DFT results

At the r2SCAN-D4//ωB97X-D3(BJ) level, CuI + Si2Cl6 → Cu(SiCl3) + SiCl3I (silylation, gas phase) (remark: not checked against measurements) shows a reaction enthalpy at 298 K of 13.2 kJ/mol.
At the rev-vdW-DF2 level, the reaction Mo(CH3NCH2)(N(CH3)2)* → Mo(N(CH3)2)* + CH3NCH2* on Mo/Si-terminated tetragonal MoSi2(110) (remark: the saddle has no imaginary mode on a rigid slab; a much lower path may exist) shows a Mo-N distance in the transition state (breaking bond) of 3.06 Å, a net Bader charge on the adsorbate in the transition state of -1.15 e and a zero-point correction to the forward barrier of -0.03 eV.
At the optB88-vdW//rev-vdW-DF2 level, the conversion of adsorbed N2H4 to adsorbed NH2NH plus adsorbed hydrogen on Ru(10-15) covered beforehand by 2.2 TMM per nm² (1.35 nm² cell, tmm: trimethylenemethane) (remark: the same calculation in rev-vdW-DF2 missed its lab check on clean surfaces' barriers; the layer has a lower arrangement that the search missed; counts from the reactant's rearranged layer; the search may have missed a lower arrangement of the layer; any barrier to entering the layer is left out) shows an energy of the transition state relative to the gas-phase reactant of -1.18 eV.
According to harmonic transition-state theory on optB88-vdW//rev-vdW-DF2, the reaction Ti(NH2)CpCl3* → TiCpCl3* + NH2* on N/Ti-terminated TiN(100) (remark: the same calculation in rev-vdW-DF2 missed its lab check on barriers; an adsorbed state has a lower form, perhaps behind a barrier) has a log10 of the backward rate constant in s⁻¹ (300 °C, per site at unit coverages) of 9.5.
At the PBE0-D3(BJ)//ωB97X-D3(BJ) level, the gas-phase dissociative ionization e⁻ + Cu(nacnac)(SMe2) → Cu(SMe2) + nacnac⁺ (rearranged) + 2 e⁻ (nacnac: N,N'-dimethyl-2,4-pentanediiminato) (remark: not checked against measurements) shows a thermochemical threshold energy at 0 K of 8.21 eV.
At the r2SCAN molecular dynamics level, one impact of a neutral 25 eV Ar atom on initially bare W(110) after adding 7.1 Cl per nm² (incident along the normal, aimed at a point 0.1 Å from the highest atom, which is Cl, on a line that passes 0.08 Å from Cl 1.9 Å above the top and 1.30 Å from W 0.1 Å below the top, slab at 0 K, depths below the host's highest atom, negative above it) (remark: one trajectory, not a mean) shows a gain in potential energy (at 78.7 fs) of 9.76 eV, a gain in potential energy (at 104.5 fs) of 13.99 eV, a gain in potential energy (at 125.9 fs) of 14.99 eV, a gain in potential energy (at 148.3 fs) of 15.61 eV, a gain in potential energy (at 170.6 fs) of 14.57 eV and a gain in potential energy (at 192.9 fs) of 12.28 eV.
At the rev-vdW-DF2 with HSE06 band edges level, K on Y's site in YAl3N4 (Cm) (an ordered alloy, with the pure elements as reservoirs) (remark: not checked against measurements) shows a formation energy with Fermi level in mid gap of 7.16 eV and a most stable charge with Fermi level in mid gap of -2 e.
According to HSE06, Sc on Hf's site next to interstitial Cu in monoclinic HfO2 (P21/c) (net spin 0 μB at charge +2 and 1 μB at charge +1) (remark: such values missed their lab check) has an emission width at 0 K (electron capture at charge +2) of 0.59 eV.
At the collision-limit rate theory on PW6B95-D3(BJ)//ωB97X-D3(BJ) level, the gas-phase protolysis Mo(CH3O)2Cl2 + CH3OH → Mo(CH3O)3Cl + HCl (remark: the same calculation in ωB97M-V missed its lab check on rates; no saddle was found, and the real rate may be far lower) shows a log10 of an upper bound on the rate constant in cm³ molecule⁻¹ s⁻¹ (100 °C, high-pressure limit) of -14.4, a log10 of an upper bound on the rate constant in cm³ molecule⁻¹ s⁻¹ (200 °C, high-pressure limit) of -13.7, a log10 of an upper bound on the rate constant in cm³ molecule⁻¹ s⁻¹ (300 °C, high-pressure limit) of -13.1 and a log10 of an upper bound on the rate constant in cm³ molecule⁻¹ s⁻¹ (400 °C, high-pressure limit) of -12.8.
At the PBEsol on HSE06 geometries level, the chromium-gallium pair (Cr_i–Ga_Si) in silicon (charge +1, spin 2, about Cs symmetry, nucleus: Si with 4 Si at 2.33 to 2.41 Å and 1 Cr at 2.54 Å, 2.54 Å from the atom with the most spin) (remark: the isotropic part lacks core polarization) shows an isotropic ²⁹Si hyperfine coupling a of 5.69 MHz and an axial ²⁹Si hyperfine coupling b (A∥ = a + 2b) of -0.84 MHz.
According to r2SCAN on HSE06 geometries, the silicon-germanium pair (Si_Zr–Ge_Zr) in monoclinic zirconium oxide (charge +1, spin 1/2, about C1 symmetry, nucleus: Zr with 7 O at 2.04 to 2.27 Å, 2.25 Å from the atom with the most spin) has a net spin on the atom (in its Voronoi cell) of -0.004 electrons.
According to PBE0-D3(BJ)/SMD//B3LYP-D4, the reaction of H2F3⁻(aq) with the low-k SiOCH model cluster Si(CH3)2(OH)-OSiH3 that cleaves the Si–O bond (3 extra explicit H2O, [etchant] = 1 M, associative pathway) (remark: this method missed its lab check; the change with temperature is unreliable) has a log10 of the Eyring rate per bond in s⁻¹ (80 °C, 1 mol/L of etchant) of -0.3.